Simulation summary

compound  symmetry  theory  shear elastic modulus [GPa]  elastic modulus [GPa]  experimental value
titanium aluminum carbide 312 (Ti3AlC2)  P63/mmc, No. 194  DFT-r2SCAN  139  326  shear modulus = 124 GPa, Young's modulus = 289 GPa (MAX phase)
Cs2SrO2  R-3m  DFT-r2SCAN  8  22  -
Th2Y7C3N3F6  P3m1, No. 156  DFT-r2SCAN  74  188  -
Ba2LaO3  Immm  DFT-r2SCAN  45  115  -
La3Sb2Se3  P4/nmm, No. 129  DFT-r2SCAN  37  91  -
Sc27GeN24  P4mm, No. 99  DFT-r2SCAN  129  310  -
Co3ZnN  Pm-3m  DFT-r2SCAN  110  282  -
TiZnGa2  P4/mmm  DFT-r2SCAN  77  190  -
Os5TaTi3Ge  P21/m, No. 11  DFT-r2SCAN  143  366  -
Bi20Se3  R-3m  r2SCAN+D4  16  42  -
TiV2Tc2Co  P-3m1  DFT-r2SCAN  110  284  -
Ni6FeSi  P4/mmm, No. 123  DFT-r2SCAN  108  280  -
ScTlS2  R-3m, No. 166  r2SCAN+rVV10  34.2  86  -
barium digermanide (BaGe2)  P4332, No. 212  DFT-r2SCAN  28  70  -
Ba35GeO36  P3m1, No. 156  DFT-r2SCAN  25  68  -
Ni2CuSi  Fm-3m  DFT-r2SCAN  38  108  -